Simulation summary

Crystal	Symmetry	Case	Functional	Result	experiment
Bi5O7(NO3)	P21/c	-	DFT (r2SCAN)	mass density 7.60 g/cm3; ΔE vs. competing phases -39 meV per atom; cohesive energy 3.91 eV/atom	-
β-Mn2GeO4	-	-	DFT (r2SCAN)	mass density 5.16 g/cm3; ΔE vs. competing phases 8 meV per atom; cohesive energy 5.01 eV/atom	density = 5.13 g/cm³ (β, modified spinel, single crystal, X-ray density)
HfO2	P42/nmc	-	r²SCAN+rVV10	mass density 10.61 g/cm3; ΔE vs. competing phases 41 meV per atom; cohesive energy 7.95 eV/atom	HfO2 (phase not stated): cohesive energy = 7.815 eV per atom (heats of formation); HfO2 (tetragonal, P42/nmc): density = 10.01 g/cm³ (high-temperature phase)
Sc2Tc3Si4	P2_1/c, No. 14	-	DFT (r2SCAN)	mass density 6.14 g/cm3; ΔE vs. competing phases -112 meV per atom; cohesive energy 5.87 eV/atom; total DOS at the Fermi energy 0.50 per eV per atom	-
ZrTeS	P3m1, No. 156	-	r²SCAN+rVV10	mass density 5.15 g/cm3; ΔE vs. competing phases 7 meV per atom; cohesive energy 5.27 eV/atom; total DOS at the Fermi energy 0.04 per eV per atom	-
ordered HgSn0.5Si0.5As2	I-4, No. 82	-	r²SCAN+rVV10	mass density 6.80 g/cm3; ΔE vs. competing phases 31 meV per atom; cohesive energy 2.79 eV/atom; total DOS at the Fermi energy 0.00 per eV per atom	-
monoclinic double perovskite Sr2InNbO6	-	-	DFT (r2SCAN)	mass density 5.92 g/cm3; ΔE vs. competing phases -33 meV per atom; cohesive energy 5.85 eV/atom	-
TlCrO3	Pnma	-	r²SCAN+U+rVV10	mass density 9.20 g/cm3; ΔE vs. competing phases 7 meV per atom	-
Sc3CO2	C2/c, No. 15	-	DFT (r2SCAN)	mass density 4.29 g/cm3; ΔE vs. competing phases -48 meV per atom; cohesive energy 6.78 eV/atom; total DOS at the Fermi energy 0.22 per eV per atom	-
NpPt4Ag	F-43m, No. 216	-	r²SCAN+rVV10	mass density 17.65 g/cm3; ΔE vs. competing phases -47 meV per atom; cohesive energy 6.08 eV/atom; total DOS at the Fermi energy 0.45 per eV per atom	-
Zr2V2C3	C2/m	-	DFT (r2SCAN)	mass density 6.11 g/cm3; ΔE vs. competing phases -1 meV per atom; cohesive energy 7.03 eV/atom; total DOS at the Fermi energy 0.40 per eV per atom	-
V3Te4	C2/m, No. 12	-	r²SCAN+rVV10	mass density 6.59 g/cm3; ΔE vs. competing phases 0 meV per atom; cohesive energy 4.14 eV/atom; total DOS at the Fermi energy 0.18 per eV per atom	-
ZrHg	P4/mmm, No. 123	-	rev-vdW-DF2	mass density 11.54 g/cm3; ΔE vs. competing phases -53 meV per atom; total DOS at the Fermi energy 1.03 per eV per atom	-
CaPd4Si3	P4/mmm, No. 123	-	DFT (r2SCAN)	mass density 6.92 g/cm3; ΔE vs. competing phases 23 meV per atom; cohesive energy 4.80 eV/atom; total DOS at the Fermi energy 0.52 per eV per atom	-
Cs2AgNdBr6	Fm-3m, No. 225	-	r²SCAN+rVV10	mass density 4.56 g/cm3; ΔE vs. competing phases 17 meV per atom	-
LaInS3	Pnma, No. 62	-	DFT (r2SCAN)	mass density 5.23 g/cm3; ΔE vs. competing phases 20 meV per atom; cohesive energy 4.67 eV/atom	LaInS3 (orthorhombic, Pbam): density = 4.73 g/cm³ (directly measured density)
Sc2CoGe2	C2/m, No. 12	-	DFT (r2SCAN)	mass density 5.75 g/cm3; ΔE vs. competing phases 12 meV per atom; cohesive energy 4.87 eV/atom; total DOS at the Fermi energy 0.57 per eV per atom	-
Li2NiTi4O4(PO4)4	P-1, No. 2	-	r²SCAN+U	mass density 3.43 g/cm3; ΔE vs. competing phases 2 meV per atom	-
ilmenite CdSnO3	-	-	DFT (r2SCAN)	mass density 7.13 g/cm3; ΔE vs. competing phases 1 meV per atom; cohesive energy 4.21 eV/atom	CdSnO3 (perovskite type, Pnma): density = 7.615 g/cm³ (X-ray cell volume)
BiScIn2S6	P21/m	no spin	r²SCAN+rVV10	mass density 5.16 g/cm3; cohesive energy 4.06 eV/atom	-
Sc2Co2Ni15	P63/mmc	-	DFT (r2SCAN)	mass density 8.05 g/cm3; ΔE vs. competing phases 43 meV per atom; cohesive energy 4.73 eV/atom; total DOS at the Fermi energy 1.03 per eV per atom	-
Mg2RuSn	Fm-3m, No. 225	-	DFT (r2SCAN)	mass density 6.24 g/cm3; ΔE vs. competing phases 289 meV per atom; cohesive energy 3.17 eV/atom; total DOS at the Fermi energy 0.40 per eV per atom	-
holmium orthoferrite (HoFeO3)	-	-	DFT (r2SCAN)	mass density 8.06 g/cm3; ΔE vs. competing phases -4 meV per atom	density = 7.96 g/cm³ (orthorhombic perovskite)
H-LaBO3	P2_1/m, No. 11	-	DFT (r2SCAN)	mass density 5.11 g/cm3; ΔE vs. competing phases 16 meV per atom; cohesive energy 7.06 eV/atom	density = 5.12 g/cm³ (high-temperature monoclinic, X-ray density)